Simulation summary

Ga$_2$Al$_3$InN$_6$ [P1] / evGW@r2SCAN / strong optical absorption onset E$_{onset}$ at 10 μm⁻¹: 4.843 eV / reflectivity at 589 nm: 13.29 % / refractive index at a wavelength of 589 nm: 2.147 / absorption index k at 589 nm: 0.000 / refractive index at a wavelength of 193 nm: 2.628 / absorption index k at 193 nm: 0.431
Lu$_2$InF$_7$ [Cmmm] / DFT-r2SCAN / strong optical absorption onset E$_{onset}$ at 10 μm⁻¹: 4.861 eV / reflectivity at 589 nm: 6.285 % / refractive index at a wavelength of 589 nm: 1.669 / absorption index k at 589 nm: 0.000 / refractive index at a wavelength of 193 nm: 0.896 / absorption index k at 193 nm: 0.552
Mg$_2$Sn$_3$GeO$_6$ [Cm] / DFT-PBEsol / strong optical absorption onset E$_{onset}$ at 10 μm⁻¹: 2.365 eV / reflectivity at 589 nm: 24.45 % / refractive index at a wavelength of 589 nm: 2.955 / absorption index k at 589 nm: 0.059 / refractive index at a wavelength of 193 nm: 1.642 / absorption index k at 193 nm: 1.402
LiCu$_3$TiTe$_4$ [P-43m] / DFT-HSE06 / strong optical absorption onset E$_{onset}$ at 10 μm⁻¹: 2.372 eV / reflectivity at 589 nm: 31.63 % / refractive index at a wavelength of 589 nm: 3.570 / absorption index k at 589 nm: 0.009 / refractive index at a wavelength of 193 nm: 2.158 / absorption index k at 193 nm: 1.444
Sn$_3$O$_4$ [Pbam] / DFT-HSE06 / strong optical absorption onset E$_{onset}$ at 10 μm⁻¹: 3.010 eV / reflectivity at 589 nm: 18.33 % / refractive index at a wavelength of 589 nm: 2.495 / absorption index k at 589 nm: 0.065 / refractive index at a wavelength of 193 nm: 1.962 / absorption index k at 193 nm: 1.442
Hg$_2$Zn$_8$S$_2$Te$_5$Se$_3$ [C2] / DFT-HSE06 / strong optical absorption onset E$_{onset}$ at 10 μm⁻¹: 2.477 eV / reflectivity at 589 nm: 25.75 % / refractive index at a wavelength of 589 nm: 3.027 / absorption index k at 589 nm: 0.298 / refractive index at a wavelength of 193 nm: 2.133 / absorption index k at 193 nm: 2.227
Ge$_2$O$_3$ [R-3] / DFT-HSE06 / strong optical absorption onset E$_{onset}$ at 10 μm⁻¹: 4.635 eV / reflectivity at 589 nm: 11.60 % / refractive index at a wavelength of 589 nm: 2.033 / absorption index k at 589 nm: 0.000 / refractive index at a wavelength of 193 nm: 1.954 / absorption index k at 193 nm: 0.739
CaAu$_2$SiS$_4$ [I222] / DFT (LDA) / strong optical absorption onset E$_{onset}$ at 10 μm⁻¹: 2.713 eV / reflectivity at 589 nm: 26.33 % / refractive index at a wavelength of 589 nm: 3.101 / absorption index k at 589 nm: 0.143 / refractive index at a wavelength of 193 nm: 2.059 / absorption index k at 193 nm: 1.714
zircon LuVO$_4$ / DD-RSH-CAM / strong optical absorption onset E$_{onset}$ at 10 μm⁻¹: 6.584 eV / reflectivity at 589 nm: 10.64 % / refractive index at a wavelength of 589 nm: 1.968 / absorption index k at 589 nm: 0.000 / refractive index at a wavelength of 193 nm: 2.685 / absorption index k at 193 nm: 0.072
In$_4$Sn$_3$O$_{12}$ [P1] / r2SCAN+rVV10 / strong optical absorption onset E$_{onset}$ at 10 μm⁻¹: 3.563 eV / reflectivity at 589 nm: 14.04 % / refractive index at a wavelength of 589 nm: 2.197 / absorption index k at 589 nm: 0.060 / refractive index at a wavelength of 193 nm: 2.166 / absorption index k at 193 nm: 0.590
Mg$_2$AgGaS$_4$ [I-42m] / DFT-HSE06 / strong optical absorption onset E$_{onset}$ at 10 μm⁻¹: 4.420 eV / reflectivity at 589 nm: 14.03 % / refractive index at a wavelength of 589 nm: 2.198 / absorption index k at 589 nm: 0.000 / refractive index at a wavelength of 193 nm: 2.659 / absorption index k at 193 nm: 0.915
YScNb$_2$O$_8$ [I-4] / HLE16 / strong optical absorption onset E$_{onset}$ at 10 μm⁻¹: 3.785 eV / reflectivity at 589 nm: 17.07 % / refractive index at a wavelength of 589 nm: 2.408 / absorption index k at 589 nm: 0.000 / refractive index at a wavelength of 193 nm: 2.332 / absorption index k at 193 nm: 1.230